Ge(100)-(2×1):H with H–Ge–Ge–H dimers, Si atom (in SiH3; bonded to 3 H, and to Ge of the surface) of the adsorbed product of the step Ge-H* + SiH3(NiPr2) → Ge-SiH3* + HNiPr2, surface coverage 0.78 nm⁻² by HSE06 ΔSCF on r2SCAN+rVV10 geometries (remark: not checked against measurements; the product may have lower forms) → shift in Si 2p3/2 binding energy from that of Si bonded to 3 H and N in SiH3(NiPr2) vapor -1.68 eV
bare Co(0001), Si atom (in SiH; bonded to H, and to 3 Co of the surface) of the adsorbed product of the step SiH3* → SiH2* + H* (earlier: SiH4 dissociates at its bond to H), coverage 1.19 per nm² by r2SCAN ΔSCF on r2SCAN+rVV10 geometries (remark: not checked against measurements; the product may have lower forms) → E_B(Si 2p3/2) + Φ(adsorbate-free surface) − E_B(Si 2p3/2 of Si bonded to 4 H in gas-phase SiH4) -2.82 eV, initial-state Si 2p3/2 binding energy shift (vs. Si bound to 4 H in gaseous SiH4, work function of the adsorbate-free surface added) 1.31 eV, final-state (FS) term of the Si 2p3/2 CLS (ref. Si bound to 4 H in SiH4 gas, adsorbate-free surface WF added) -4.13 eV
adsorbate-free W(110), Si atom (bonded to H, and to 3 W of the surface) of intact adsorbed Si2H6, surface coverage 0.88 nm⁻² by RPBE ΔSCF on r2SCAN+rVV10 geometries (remark: not checked against measurements; partly dissociated, with a bond stretched by over 18%; at best metastable, as a reacted form is lower) → Si 2p3/2 CLS (reference: Si bonded to 3 H and Si in Si2H6 gas, adsorbate-free surface WF added) -1.90 eV
clean TiN(100), Si atom (bonded to 3 H and Cl, and to N of the surface) of intact adsorbed SiH3Cl, surface coverage 0.86 nm⁻² by r2SCAN ΔSCF on r2SCAN+rVV10 geometries (remark: not checked against measurements; at best metastable, as a reacted form is lower) → vacuum-referenced Si 2p3/2 BE shift (adsorbate-free substrate's work function added) from the gas-phase SiH3Cl value for Si with bonds to 3 H and Cl -3.28 eV, initial-state part of the Si 2p3/2 shift (relative to Si bonded to 3 H and Cl in gaseous SiH3Cl, after adding the adsorbate-free surface's work function) -0.39 eV, final-state (screening) part of the Si 2p3/2 shift (relative to Si bonded to 3 H and Cl in gaseous SiH3Cl, after adding the adsorbate-free surface's work function) -2.89 eV
hydroxylated wurtzite ZnO(0001) surface with 5.6 OH per nm² in bridge sites, Si atom (bonded to 3 H and N, and to O of the surface; one of 2 alike) of intact adsorbed trisilylamine, surface coverage 0.92 nm⁻² by HSE06 ΔSCF on r2SCAN+rVV10 geometries (remark: not checked against measurements; the slab has an unscreened polarization field; at best metastable, as a reacted form is lower; a bond of the surface opens) → shift in Si 2p3/2 binding energy from that of Si bonded to 3 H and N in SiH3(NSi2H6) vapor -2.74 eV
amorphous Si3N4 with 4.3 NH2 and 4.3 NH per nm², Si atom (in a molecule with no bond to the surface; bonded to 2 N and 2 C) of intact adsorbed SiMe2(NMe2)2, coverage 0.86 per nm² by HSE06 ΔSCF on r2SCAN+rVV10 geometries (remark: not checked against measurements; one small patch, and a learned potential made the glass; the surface is metastable, as it has a lower form) → Si 2p3/2 binding energy shift with respect to Si bound to 2 N and 2 C in gas-phase bis(dimethylamino)dimethylsilane -0.58 eV
bare β-Ga2O3 (010) surface, Si atom (bonded to 2 N and 2 C) of intact adsorbed SiMe2(NMe2)2, surface coverage 0.73 nm⁻² by HSE06 ΔSCF on r2SCAN+rVV10 geometries (remark: not checked against measurements; the surface is metastable, as it has a lower form; at best metastable, as a reacted form is lower) → Si 2p3/2 binding energy shift with respect to Si bound to 2 N and 2 C in gas-phase bis(dimethylamino)dimethylsilane 2.16 eV
α-cristobalite SiO2(101) with 4.9 single silanols per nm², Si atom (in a molecule with no bond to the surface; bonded to 3 O and C) of intact adsorbed SiMe(OMe)3, coverage 0.61 per nm² by HSE06 ΔSCF on r2SCAN+rVV10 geometries (remark: not checked against measurements) → core-level Si 2p3/2 binding-energy shift (relative to Si bonded to 3 O and C in gaseous SiMe(OMe)3) 0.95 eV
adsorbate-free Cu(100), Si atom (bonded to N and 3 C) of intact adsorbed SiMe3(NMe2), surface coverage 0.99 nm⁻² by PBEsol ΔSCF on r2SCAN+rVV10 geometries (remark: not checked against measurements; the hole is probably overscreened in this small cell) → core-level Si 2p3/2 binding-energy shift (relative to Si bonded to N and 3 C in gaseous SiMe3(NMe2), after adding the adsorbate-free surface's work function) -0.08 eV
AlN(0001) surface with three F atoms per four surface Al atoms, Si atom (bonded to 3 C and Cl) of intact adsorbed SiMe3Cl, surface coverage 1.00 nm⁻² by PBEsol ΔSCF on r2SCAN+rVV10 geometries (remark: not checked against measurements; the slab has an unscreened polarization field; at best metastable, as a reacted form is lower; a bond of the surface opens) → ΔE_B(Si 2p3/2) relative to Si bound to one Cl and 3 C in gaseous (CH3)3SiCl 1.04 eV
bare monoclinic HfO2(-111), Si atom (bonded to 4 O, and to O of the surface) of intact adsorbed Si(OEt)4, coverage 0.76 per nm² by HSE06 ΔSCF on r2SCAN+rVV10 geometries (remark: not checked against measurements) → core-level Si 2p3/2 binding-energy shift (relative to Si bonded to 4 O in gaseous Si(OEt)4) 0.78 eV
adsorbate-free Rh(111), Si atom (in a molecule with no bond to the surface; bonded to 3 H and N) of intact adsorbed SiH3(NiPr2), surface coverage 1.01 nm⁻² by PBEsol ΔSCF on r2SCAN+rVV10 geometries (remark: not checked against measurements; at best metastable, as a reacted form is lower; the hole is probably overscreened in this small cell; a charge-transfer final state, so the main line may lie higher) → vacuum-referenced Si 2p3/2 BE shift (adsorbate-free substrate's work function added) from the gas-phase SiH3(NiPr2) value for Si with bonds to 3 H and N -0.24 eV
bare Al(111), Si atom (bonded to 3 Cl and Si) of intact adsorbed Si2Cl6, coverage 0.91 per nm² by PBEsol ΔSCF on r2SCAN+rVV10 geometries (remark: not checked against measurements; partly dissociated, with a bond stretched by over 18%; at best metastable, as a reacted form is lower) → Si 2p3/2 CLS (reference: Si bonded to 3 Cl and Si in Si2Cl6 gas, adsorbate-free surface WF added) -2.69 eV
bare anatase TiO2(101), Si atom (bonded to 4 F, and to O of the surface) of intact adsorbed SiF4, coverage 0.86 per nm² by r2SCAN ΔSCF on r2SCAN+rVV10 geometries (remark: not checked against measurements; at best metastable, as a reacted form is lower) → Si 2p3/2 XPS peak shift in binding energy, referenced to Si with 4 bonded F neighbours in SiF4 vapour -2.67 eV, initial-state component of the Si 2p3/2 binding energy shift with respect to Si coordinated by 4 F atoms in gaseous SiF4 -0.55 eV, final-state component ΔE_final of the Si 2p3/2 shift from Si bonded to 4 F in SiF4 gas -2.12 eV
clean m-ZrO2(-111), Si atom (in C2H6ClSi; bonded to 2 C and Cl, and to O of the surface) of reacted SiMe2Cl2 (split into C2H6ClSi (on O and Zr) and Cl (on Zr)), surface coverage 0.75 nm⁻² by HSE06 ΔSCF on r2SCAN+rVV10 geometries (remark: not checked against measurements; other products may be lower) → core-level Si 2p3/2 binding-energy shift (relative to Si bonded to 2 C and 2 Cl in gaseous SiMe2Cl2) -1.04 eV
Ru(0001)-(1×1)-H with H in all fcc hollows, Si atom (in a molecule with no bond to the surface; bonded to N and 3 C) of intact adsorbed trimethyl(pyrrolidino)silane, surface coverage 0.99 nm⁻² by PBEsol ΔSCF on r2SCAN+rVV10 geometries (remark: not checked against measurements; the hole is probably overscreened in this small cell) → core-level Si 2p3/2 binding-energy shift (relative to Si bonded to N and 3 C in gaseous SiMe3(NC4H8), after adding the adsorbate-free surface's work function) -0.58 eV
clean (010) face of orthorhombic NiSi (Pnma, shortest axis b), Si atom (bonded to 3 H and N, and to 2 Ni of the surface) of intact adsorbed SiH3(NEt2), surface coverage 0.89 nm⁻² by r2SCAN ΔSCF on r2SCAN+rVV10 geometries (remark: not checked against measurements; the thin slab distorts; the surface is metastable, as it has a lower form) → core-level Si 2p3/2 binding-energy shift (relative to Si bonded to 3 H and N in gaseous SiH3(NEt2), after adding the adsorbate-free surface's work function) -0.81 eV, initial-state part of the Si 2p3/2 shift (relative to Si bonded to 3 H and N in gaseous SiH3(NEt2), after adding the adsorbate-free surface's work function) 2.20 eV, final-state (screening) part of the Si 2p3/2 shift (relative to Si bonded to 3 H and N in gaseous SiH3(NEt2), after adding the adsorbate-free surface's work function) -3.01 eV
bare zinc-blende ZnS(110), Si atom (bonded to 3 C and Cl) of intact adsorbed SiMe3Cl, surface coverage 0.82 nm⁻² by r2SCAN ΔSCF on r2SCAN+rVV10 geometries (remark: not checked against measurements) → ΔE_B(Si 2p3/2) relative to Si bound to one Cl and 3 C in gaseous (CH3)3SiCl 0.00 eV, initial state contribution to the Si 2p3/2 XPS shift relative to Si bonded to 3 C and Cl in SiMe3Cl vapour 1.16 eV, ΔBE_FS(Si 2p3/2) vs. Si bonded to 3 C and Cl in gas-phase (CH3)3SiCl -1.16 eV
adsorbate-free Pd(111), Si atom (in SiH; bonded to H, and to 3 Pd of the surface) of reacted SiH2I2 (split into SiH (on Pd), H (on Pd) and 2 × I (on Pd)), surface coverage 0.95 nm⁻² by r2SCAN ΔSCF on r2SCAN+rVV10 geometries (remark: not checked against measurements; other products may be lower) → work-function-corrected Si 2p3/2 BE shift (adsorbate-free surface Φ added) relative to Si coordinated by 2 H and 2 I in gas-phase SiH2I2 -3.32 eV, ΔE_B(Si 2p3/2), initial-state part (vs. Si bound to 2 H and 2 I in gas-phase SiH2I2, adsorbate-free surface WF added) -0.28 eV, final-state (screening) part of the Si 2p3/2 shift (relative to Si bonded to 2 H and 2 I in gaseous SiH2I2, after adding the adsorbate-free surface's work function) -3.04 eV
adsorbate-free Pt(111), Si atom (in C3H9Si; bonded to 3 C, and to Pt of the surface) of reacted SiHMe3 (split into C3H9Si (on Pt) and H (on Pt)), surface coverage 0.94 nm⁻² by RPBE ΔSCF on r2SCAN+rVV10 geometries (remark: not checked against measurements; other products may be lower) → core-level Si 2p3/2 binding-energy shift (relative to Si bonded to H and 3 C in gaseous SiHMe3, after adding the adsorbate-free surface's work function) -1.20 eV
adsorbate-free Mo(110), Si atom (in C2H6FSi; bonded to F and 2 C, and to 2 Mo of the surface) of reacted SiMe3F (split into C2H6FSi (on Mo) and CH3 (on Mo)), surface coverage 0.89 nm⁻² by RPBE ΔSCF on r2SCAN+rVV10 geometries (remark: not checked against measurements; other products may be lower) → core-level Si 2p3/2 binding-energy shift (relative to Si bonded to F and 3 C in gaseous SiMe3F, after adding the adsorbate-free surface's work function) -1.92 eV
bare GaN(10-10), Si atom (bonded to 2 H and 2 I) of intact adsorbed SiH2I2, coverage 1.01 per nm² by HSE06 ΔSCF on r2SCAN+rVV10 geometries (remark: not checked against measurements; at best metastable, as a reacted form is lower; less sure, as electrons probably drifted into a level that the hole pulls down) → Si 2p3/2 BE shift relative to gas-phase SiH2I2 (Si bonded to 2 H and 2 I) -0.42 eV
La2O3(0001) (hexagonal phase, clean surface), Si atom (in H2ISi; bonded to 2 H and I, and to O of the surface) of reacted SiH2I2 (split into H2ISi (on La and O) and I (on La)), surface coverage 0.83 nm⁻² by HSE06 ΔSCF on r2SCAN+rVV10 geometries (remark: not checked against measurements; other products may be lower; a little less sure, as it converged slowly) → Si 2p3/2 BE shift relative to gas-phase SiH2I2 (Si bonded to 2 H and 2 I) -1.63 eV